Formula, Space group, Functional, Result
Mg7Zn5, "C2/m, no. 12", DFT (r2SCAN), volume 18.4 Å³ per atom
C15H14Cl2CuN6O2, "P-1, no. 2", r2SCAN+rVV10, calculated band gap 1.29 eV
WTe2, "P-6m2, no. 187", r2SCAN shifted to the HSE06 gap with spin–orbit coupling, refractive index at 589 nm (across c) 4.51; refractive index at 589 nm (along c) 3.74
ScNiRhCu, "Pmmm, no. 47", DFT (r2SCAN), "electrons per atom (filled shells, Sc 3d) 2.0; band centre from the Fermi level (filled shells, Sc 3d) -2.47 eV; electrons per atom (filled shells, Ni 3d) 8.9; band centre from the Fermi level (filled shells, Ni 3d) -1.35 eV; electrons per atom (filled shells, Rh 4d) 8.5; band centre from the Fermi level (filled shells, Rh 4d) -2.33 eV"
Ca6Pb2NCl, Fm-3m, hybrid DFT (HSE06), calculated least direct gap 0.49 eV; calculated band gap with spin-orbit coupling 0.10 eV; calculated least direct gap with spin-orbit coupling 0.10 eV
Mg2Co3MnS8, "R-3m, no. 166", DFT (r2SCAN), log moment slope with log volume 0.64; hydrostatic bulk modulus 93.3 GPa
Fr5TlBr6, "C2/m, no. 12", r2SCAN+rVV10, calculated band gap 4.27 eV
Na2RhO3, "C2/m, no. 12", DFT (r2SCAN), magnetisation 0.18 T; spin polarisation at Fermi level -100 %
ScNi2Al4, "Pnma, no. 62", DFT (r2SCAN), interband ε2 (3 eV) 17; interband ε2 (5 eV) 9.9
Th2B2C3, "Pnnm, no. 58", DFT (r2SCAN), elastic constant (C44) 78.8 GPa; elastic constant (C55) 79.8 GPa; elastic constant (C66) 130 GPa
BaPtCuAl, R3m, DFT (r2SCAN), mean Bader basin volume (Ba) 29.4 Å³; mean Bader basin volume (Pt) 32.9 Å³; mean Bader basin volume (Cu) 20.2 Å³; mean Bader basin volume (Al) 11.4 Å³
Ag2GaAl4, "R-3m, no. 166", DFT (r2SCAN), nearest neighbours (Ga–Al) 2.76 Å; nearest neighbours (Ag–Al) 2.77 Å
Li3YSc2Te6, "C2/m, no. 12", r2SCAN+rVV10, "electrons per atom (filled shells, Y 4d) 1.9; electrons per atom (filled shells, Sc 3d) 1.6; band centre from the valence band top (filled shells, Sc 3d) -2.25 eV; electrons per atom (filled shells, Te 5s) 1.8; band centre from the valence band top (filled shells, Te 5s) -10.67 eV; electrons per atom (filled shells, Te 5p) 4.8"
Mg3Si2, C2/c, DFT (r2SCAN), plasma frequency 3.43 eV; rms Fermi velocity 6.16 ×10⁵ m/s; resistivity times mean free path 27.4 ×10⁻¹⁶ Ω m²; lowest plasma frequency 2.62 eV; highest plasma frequency 3.79 eV; resistivity times mean free path along best axis 23.4 ×10⁻¹⁶ Ω m²
C8H20F4O4Te, P21, r2SCAN+rVV10, mean Bader charge (C) 0.47 e; mean Bader charge (H) 0.04 e; mean Bader charge (O) -1.13 e; mean Bader charge (Te) 2.73 e; mean Bader charge (F) -0.72 e
Ba2Mg3, "Fdd2, no. 43", DFT (r2SCAN), volume 39.5 Å³ per atom
Ti2IrPdAl2, "P-6m2, no. 187", DFT (r2SCAN), states at the Fermi level 0.77 per eV per atom
Na4Mn3US8, "R-3m, no. 166", DFT (r2SCAN), magnetic moment 0.00 μB per atom
LaNi2Cu, "R3m, no. 160", DFT (r2SCAN), "electrons per atom (filled shells, Cu 3d) 9.7; band centre from the Fermi level (filled shells, Cu 3d) -3.46 eV"
4BS (Pb5O4(SO4)), -, DFT (r2SCAN), mean Bader basin volume (Pb) 26.4 Å³; mean Bader basin volume (S) 3.7 Å³; mean Bader basin volume (O) 14.9 Å³
Y5P4Se, "Immm, no. 71", DFT (r2SCAN), volume 23.1 Å³ per atom
Pd4Zn3In, R-3m, DFT (r2SCAN), field gradient Vzz (In) -1.47 ×10²¹ V/m²; field gradient's asymmetry (In) 0.00; quadrupole coupling size (In) 27.5 MHz; highest NQR line (In) 4.58 MHz
Ag2TeSe3, "Immm, no. 71", DFT (r2SCAN), states at the Fermi level per eV per atom of its element (Ag 4d) 0.13; states at the Fermi level per eV per atom of its element (Te 5s) 0.051; states at the Fermi level per eV per atom of its element (Te 5p) 0.15; states at the Fermi level per eV per atom of its element (Se 4p) 0.34
Y4MnS7, "Cm, no. 8", DFT (r2SCAN), elastic constant (C44) 28.9 GPa; elastic constant (C55) 30.1 GPa; elastic constant (C66) 47.1 GPa; elastic constant (C15) -3.9 GPa; elastic constant (C25) 3.1 GPa; elastic constant (C35) -2.0 GPa
NbSeI3, "C2/c, no. 15", r2SCAN with spin–orbit coupling, valence spin splitting 0.00 meV; valence spin splitting coefficient α 0.00 eV Å; conduction spin splitting 0.00 meV; conduction spin splitting coefficient α 0.00 eV Å
Ti8Sb, "I4/mmm, no. 139", DFT (r2SCAN), nearest neighbours (Ti–Ti) 2.78 Å; nearest neighbours (Ti–Sb) 2.93 Å
Cu2FeSbO6, "P1, no. 1", r2SCAN+U, elastic constant (C44) 64.1 GPa; elastic constant (C55) 76.9 GPa; elastic constant (C66) 65.4 GPa; elastic constant (C14) -17.2 GPa; elastic constant (C15) 4.5 GPa; elastic constant (C16) 7.8 GPa
HfCoRu2C, "P4/mmm, no. 123", DFT (r2SCAN), calculated band gap with spin-orbit coupling 0.00 eV
GdMgAg2, Fm-3m, DFT (r2SCAN), states at the Fermi level 0.71 per eV per atom
CsRb2LiBr4, Cmcm, r2SCAN+rVV10, electron mass (along a) 0.39 m_e; electron mass (along c) 0.40 m_e; electron mass (along b) 0.41 m_e
KTe2I8, "C2/m, no. 12", r2SCAN+rVV10, plasma frequency 2.86 eV; rms Fermi velocity 12.2 ×10⁵ m/s; resistivity times mean free path 73.3 ×10⁻¹⁶ Ω m²; lowest plasma frequency 0.16 eV; highest plasma frequency 4.96 eV; resistivity times mean free path along best axis 24.5 ×10⁻¹⁶ Ω m²
LaIr12B6, R-3m, DFT (r2SCAN), elastic constant (C11) 372 GPa; elastic constant (C12) 287 GPa; elastic constant (C13) 204 GPa; elastic constant (C33) 471 GPa; elastic constant (C44) 122 GPa; elastic constant (C14) -14.8 GPa